Calculated properties

Task: estimate the r²SCAN+rVV10 result for a (10-1)-oriented surface of ScSb15Br48 (No. 8).
Answer: surface energy 0.17 J/m2

Q: What does HSE06 give for TaThN3 (No. 62)?
A: The computed band gap is 1.36 eV.

Task: estimate the HSE06 result for Cu4Dy4K2Se9 (No. 12) (remark: 4f levels left out).
Answer: computed least direct gap 1.78 eV and computed band gap with spin-orbit coupling 1.50 eV

Task: estimate the r²SCAN+U result for a (01-12)-oriented surface of MoScO3 (No. 148).
Answer: adsorption energy of H on an anion 0.05 eV

Q: What does HSEsol give for MoAl35N36 (No. 156)?
A: The density is 3.45 g/cm³ and the energy above competing phases is 50 meV/atom.

Q: What does r2SCAN give for a (102)-oriented surface of FeB-type titanium monoboride?
A: The surface energy is 2.99 J/m2.

Q: What does HSE06 give for Mg8ZnN6 (P63/mcm)?
A: The computed band gap is 2.18 eV.

Q: What does r²SCAN+DMFT at 600 K with a fixed double counting give for D019 SnFe3 (double counting: fixed, kelvin: 600)?
A: The magnetic ions' share of the states at the poorer edge of the gap by DMFT, taken as 0 if there is no gap or a wide band sets it is 0.00 %.